First-principles data

We ran rev-vdW-DF2//r2SCAN+rVV10 on the reaction 1/2 Br2(g) → Br(surface) on initially bare Al(111), after adsorbing 4.8 Br per nm² (0.83 nm² cell) (remark: r2SCAN+rVV10 missed its lab check; a rebuilt layer, which a real surface needn't reach) and found that its mean reaction energy (from zero up to this coverage) is -1.79 eV and its mean reaction energy (from 3.6 per nm² up to this coverage) is -1.92 eV.